{"compound": "K5Na3Mo4O16", "space_group": "P1", "system": "O vacancy, site 1a at 0.76 0.05 0.67, in the growth that favours it most", "method": "r²SCAN with HSE06 band edges", "remark": "further charges may be stable", "defect formation enthalpy with the Fermi energy at midgap [eV]": -0.20}
{"compound": "ZnSiAsP", "space_group": "I212121", "system": "Al atom occupying a Zn lattice site (Al(Zn)), under the most favorable growth conditions for the defect", "method": "r²SCAN with HSE06 band edges", "defect formation enthalpy with the Fermi energy at midgap [eV]": 0.32}
{"compound": "BeZn3Te4", "space_group": "I-42m", "system": "F atom occupying a Te lattice site (F(Te)), under the most favorable growth conditions for the defect", "method": "r²SCAN+rVV10 with HSE06 band edges", "defect formation enthalpy with the Fermi energy at midgap [eV]": 2.71}
{"compound": "hexagonal diamond Si", "space_group": "P63/mmc", "system": "N on Si's site, in the growth that favours it most", "method": "r²SCAN with HSE06 band edges", "defect formation enthalpy with the Fermi energy at midgap [eV]": 3.83}